First-principles data

At the r2SCAN+rVV10 level, the K(110)/Gd₂Sn₂O₇(110) interface (remark: this method failed a lab check: work of separation) shows a work of separation W_sep of 1.49 J m⁻².

At the r2SCAN+rVV10 level, Fm-3m NaBr(100) on F-43m GaAs(110) shows a work of separation W_sep of 0.187 J m⁻², a shortest nearest-neighbor distance across the interface of 2.95 Å and an interface dipole Δ of -0.546 eV.

According to r2SCAN+rVV10, Fm-3m TiN(100) on P63/mmc Cr2AlC(0001), fit 2 has a work of separation W_sep of 2.86 J m⁻², a shortest nearest-neighbor distance across the interface of 2.05 Å and a ΔΦ (TiN relative to Cr₂AlC) of -1.93 eV.

According to r2SCAN+rVV10, the ZnSe(100)/CaS(100) interface has a work of separation W_sep of 0.809 J m⁻², a shortest nearest-neighbor distance across the interface of 2.38 Å and an interface dipole Δ of 1.30 eV.

According to r2SCAN+rVV10, the tetragonal BaTiO₃(110)/CuGaSe₂(110) interface has a work of separation W_sep of 1.06 J m⁻², a shortest nearest-neighbor distance across the interface of 1.89 Å and an interface dipole Δ of -1.50 eV.

At the r2SCAN+rVV10 level, Fmmm Rb2P3(111) on F-43m SiC(110) shows a work of separation W_sep of 0.565 J m⁻², a shortest nearest-neighbor distance across the interface of 2.46 Å and an interface dipole Δ of -2.27 eV.

According to r2SCAN+rVV10, the CoAl₂O₄(100)/MgO(100) interface has a work of separation W_sep of 1.52 J m⁻², a shortest nearest-neighbor distance across the interface of 1.81 Å and an interface dipole Δ of 2.20 eV.

According to r2SCAN+rVV10, the WC(112̄0)/Mo₂C(010) interface has a work of separation W_sep of 5.51 J m⁻², a shortest nearest-neighbor distance across the interface of 2.02 Å and a ΔΦ (WC relative to Mo₂C) of 0.441 eV.

According to r2SCAN+rVV10, the WN(0001)/Ti₅Al₂C₃(0001) interface has a work of separation W_sep of 5.79 J m⁻², a shortest nearest-neighbor distance across the interface of 2.61 Å and a ΔΦ (WN relative to Ti₅Al₂C₃) of 0.434 eV.

According to r2SCAN+rVV10, the RhSi(100)/Ni₃Si(100) interface has a work of separation W_sep of 4.93 J m⁻², a shortest nearest-neighbor distance across the interface of 2.24 Å and a ΔΦ (RhSi relative to Ni₃Si) of -0.391 eV.

According to r2SCAN+rVV10, Im-3m W(100) on C2/c BiVO4(010) (remark: this method failed a lab check: work of separation) has a work of separation W_sep of 2.97 J m⁻².

At the r2SCAN+rVV10 level, Fd-3m LaRh2(110) on Fm-3m TiN(100) shows a work of separation W_sep of 2.34 J m⁻², a shortest nearest-neighbor distance across the interface of 2.05 Å and a ΔΦ (LaRh₂ relative to TiN) of 1.06 eV.

According to r2SCAN+rVV10, the PbClF(001)/MgO(100) interface has a work of separation W_sep of 0.351 J m⁻², a shortest nearest-neighbor distance across the interface of 2.83 Å and an interface dipole Δ of -0.0576 eV.

According to r2SCAN+rVV10, the TbHg(110)/LaGa₂(101̄1) interface has a work of separation W_sep of 1.89 J m⁻², a shortest nearest-neighbor distance across the interface of 2.83 Å and a ΔΦ (TbHg relative to LaGa₂) of 0.0152 eV.

According to r2SCAN+rVV10, the Sn(100)/Cu₆Sn₅(110) interface, lattice match 2 has a work of separation W_sep of 1.41 J m⁻², a shortest nearest-neighbor distance across the interface of 2.60 Å and a ΔΦ (Sn relative to Cu₆Sn₅) of -0.173 eV.

At the r2SCAN+rVV10 level, the hexagonal Co(0001)/Bi₂Te₃(0001) interface (remark: this method failed a lab check: work of separation) shows a work of separation W_sep of 1.25 J m⁻².

According to r2SCAN+rVV10, the SrMg₂Bi₂(0001)/InGaAs₂(100) [zincblende (110)] interface has a work of separation W_sep of 0.773 J m⁻², a shortest nearest-neighbor distance across the interface of 2.56 Å and an interface dipole Δ of -0.866 eV.

At the r2SCAN+rVV10 level, the IrO₂(101)/monoclinic ZrO₂(110) interface (remark: this method failed a lab check: work of separation) shows a work of separation W_sep of 1.61 J m⁻².

At the r2SCAN+rVV10 level, Sc(0001) on rock salt-type TiC(001) shows a work of separation W_sep of 3.31 J m⁻², an interfacial work of adhesion (bounded above by 2γ of the metal) of 3.00 J m⁻², a Young contact angle θ_Y of 0 ° and a metal–substrate distance of 1.98 Å.

At the r2SCAN+rVV10 level, Co(0001) on PbF2(111) (fluorite structure) (remark: this method failed a lab check: a work of adhesion's change between two substrates) shows a work of separation W_sep of 0.780 J m⁻², an interfacial work of adhesion (bounded above by 2γ of the metal) of 0.780 J m⁻² and a Young contact angle θ_Y of 134 °.

At the r2SCAN+rVV10 level, the Mo(100)/BaAg₅(101̄0) interface shows a work of separation W_sep of 2.73 J m⁻², a shortest nearest-neighbor distance across the interface of 2.66 Å and a ΔΦ (Mo relative to BaAg₅) of -0.144 eV.

According to r2SCAN+rVV10, the Pt(111)/Ta₆S(001) interface has a work of separation W_sep of 6.75 J m⁻², a shortest nearest-neighbor distance across the interface of 2.49 Å and a ΔΦ (Pt relative to Ta₆S) of 2.11 eV.

At the r2SCAN+rVV10 level, P63/mmc NiAs(10-10) on C2/m Sb2AsS2(20-1) (remark: this method failed a lab check: work of separation) shows a work of separation W_sep of 0.457 J m⁻².

According to r2SCAN+rVV10, the MoSe₂(0001)/Ge(111) interface, lattice match 2 has a work of separation W_sep of 0.606 J m⁻², a shortest nearest-neighbor distance across the interface of 2.80 Å and an interface dipole Δ of -0.357 eV.